Simulation summary

Mg(Zr)-V(O) in m-zirconia (charge +1, spin 1/2, on the O site with 3 Zr at a mean 2.09 Å, about C1 symmetry, nucleus: O with 1 Mg at 2.19 Å and 2 Zr at 2.21 to 2.31 Å, with the most spin) was studied in PBEsol on HSE06 geometries (remark: this charge is never the stable one), where its Fermi contact hyperfine coupling a_iso of ¹⁷O equals -23.8 MHz, its A_dip(¹⁷O) (A∥ = A_iso + 2A_dip) equals -93.1 MHz, its oxygen-17 quadrupole coupling constant (QCC) equals -10.1 MHz and its atomic spin population (Voronoi partitioning) equals 0.634 electrons.
Within hybrid DFT (HSE06), Sc on Hf's site next to interstitial H in monoclinic HfO2 (P21/c) (charge +1, spin 1/2, about C1 symmetry, nucleus: O with 3 Hf at 2.05 to 2.13 Å, 2.72 Å from the atom with the most spin) is found to have a Fermi contact hyperfine coupling a_iso of ¹⁷O of -4.96 MHz, an A_dip(¹⁷O) (A∥ = A_iso + 2A_dip) of -6.90 MHz, an oxygen-17 quadrupole coupling constant (QCC) of 0.67 MHz, an EFG asymmetry parameter η of 0.83, an atomic spin population (Voronoi partitioning) of 0.038 electrons and a s-orbital spin population in the atom's PAW sphere of 0.001 electrons.
Within PBEsol on HSE06 geometries, Au on Al's site in α-Al2O3 (R-3c) (charge 0, spin 1, about C3 symmetry, nucleus: O with 3 Al at 1.82 to 1.95 Å and 1 Au at 2.06 Å, 2.06 Å from the atom with the most spin, mean of 3 alike) is found to have a Fermi contact hyperfine coupling a_iso of ¹⁷O of -28.6 MHz, an A_dip(¹⁷O) (A∥ = A_iso + 2A_dip) of -13.8 MHz, an oxygen-17 quadrupole coupling constant (QCC) of -3.69 MHz and an atomic spin population (Voronoi partitioning) of 0.160 electrons.